| Formula | Case | Functional | Remark | Result |
|---|---|---|---|---|
| (10-10)-oriented 180° wall in LiTaO3 (R3c) | X wall with the lattice strained -1% along both directions normal to the polar axis | r2SCAN+rVV10 | not checked against measurements; the cell's two walls differ | areal energy density of the domain wall 101.8 mJ/m²; areal energy barrier for rigid domain-wall motion by one step 19.0 mJ/m²; zero-barrier field for rigid domain-wall motion at 0 K 3.8 MV/cm |
| 180° domain wall on the (010) plane of Pca2_1 Hf0.875Zr0.125O2 | tetragonal pattern flipped at the wall, polar layers unshifted, local structure as in the Pbca phase, one random solid-solution snapshot, N = 168 sites | r2SCAN on r2SCAN+rVV10 geometries | not checked against measurements | areal energy density of the domain wall -26 mJ/m²; mean barrier for the wall to move one step, held flat (with oxygen crossing the cation plane) 260 mJ/m² |
| 180° domain wall on the (100) plane of Pca2_1 ZrO2 | biaxially strained by -1% in the plane normal to the polar axis, with the tetragonal pattern kept and the polar layers offset by half a cell | HSE06 on r2SCAN+rVV10 geometries | not checked against measurements | areal energy density of the domain wall 372 mJ/m² |
| 180° domain boundary on (10-10) in wurtzite AlN | m-plane IDB*, +3% basal-plane biaxial strain | HSE06 on r2SCAN+rVV10 geometries | not checked against measurements | areal energy density of the domain wall 213.3 mJ/m²; areal energy barrier for rigid domain-wall motion by one step 380.9 mJ/m² |
| 180° domain boundary on (10-10) in wurtzite Ga0.750La0.250N | inversion domain boundary of zigzag IDB* type, one randomly generated alloy arrangement with 216 sites | HSE06 on r2SCAN+rVV10 geometries | not checked against measurements; the walls aren't all flat | areal energy density of the domain wall 91 mJ/m²; average barrier to domain-wall displacement by one step with the wall constrained to stay planar 396 mJ/m² |
| 180° domain boundary on (21-30) in wurtzite GaN | IDB* structure, kink-kink separation 2.5 cells, kink-mediated wall motion using the existing kinks, ε_biax = -2% (⊥ polar axis) | r2SCAN+rVV10 | not checked against measurements | areal energy density of the domain wall 438.9 mJ/m²; areal energy barrier for rigid domain-wall motion by one step 247.4 mJ/m²; zero-barrier field for rigid domain-wall motion at 0 K 29 MV/cm; polarization jump across the domain wall 285.3 μC/cm² |
| the 180° domain wall on (11-20) in wurtzite ZnS | the armchair inversion boundary, at -2% biaxial strain across the polar axis | r2SCAN+rVV10 | not checked against measurements | areal energy density of the domain wall 235.9 mJ/m²; areal energy barrier for rigid domain-wall motion by one step 155.0 mJ/m²; zero-barrier field for rigid domain-wall motion at 0 K 25 MV/cm; polarization jump across the domain wall 136.1 μC/cm² |
| the 180° domain wall on (21-30) in wurtzite Al0.833Y0.167N | an IDB* with a kink every 2½ cells, whose step moves those kinks, one random arrangement of 216 sites | r2SCAN+rVV10 | not checked against measurements; a lower form on the path isn't counted | areal energy density of the domain wall 239 mJ/m² |